Simulation summary

Br₂ on unpassivated, bare Cu(111), coverage 1.14 per nm², reacted: split into 2 × Br (on Cu), 1 Br-Br bond opened by vdW-DF2 => min. d(Br–Cu), adsorbate Br to surface Cu 2.62 Å